First-principles data

Formula; Theory; Remark; Result
cleavage of oxygen from surface-bound CO₂, with CO and O both staying adsorbed, on CoSi₂(111) terminated by silicon; harmonic transition-state theory on RPBE//rev-vdW-DF2; the barrier may be too low, as DFT didn't follow the whole path; "lg(k_fwd/s⁻¹) at 200 °C 6.5; lg(k_fwd/s⁻¹) at 300 °C 7.8; lg(k_fwd/s⁻¹) at 400 °C 8.8; common logarithm of the rate constant of the back reaction in s⁻¹ per site, at 300 °C and unit coverages 3.5; log10 of the reactive uptake coefficient per gas-surface collision at T = 300 °C -9.8"
breakdown of CH₃CH(CH₃)NC(CH₃)(O)NCH(CH₃)CH₃ already adsorbed on copper (111) into CH₃CH(CH₃)NC(CH₃)O* and CH₃CH(CH₃)N*; harmonic transition-state theory on r2SCAN+rVV10//rev-vdW-DF2; the same calculation in rev-vdW-DF2 missed its lab check on barriers; "lg(k_fwd/s⁻¹) at 200 °C 10.8; lg(k_fwd/s⁻¹) at 300 °C 11.1; lg(k_fwd/s⁻¹) at 400 °C 11.4; common logarithm of the rate constant of the back reaction in s⁻¹ per site, at 300 °C and unit coverages -8.4"